Calculated properties

| Compound | Case | Method | Remark | Result |
|---|---|---|---|---|
| cluster-model (Si10, H-capped, (100)-like) edge SiF2-Si bond under oxidation by H2O2 with NH3 in aqueous solution | 3 further explicit H2O molecules, [etchant] 1 M, preassociated, alternative path, multistep oxidation pathway | r2SCAN-D4/SMD//B3LYP-D4 | this method missed its lab check | activation free energy at 25 °C (largest rise from the reactants or any earlier minimum) 32.2 kJ/mol |
| elementary step CH3CH(CH3)OH* ⟶ CH3CH(CH2)OH* + H* on a Ru(0001) surface precovered with 2,3-dimethylbutadiene at 1.3 nm⁻² | 1.59 nm² cell, dmbd: 2,3-dimethylbutadiene | rev-vdW-DF2 | this method missed its lab check on clean surfaces' barriers | activation energy from the adsorbed reactant 0.77 eV |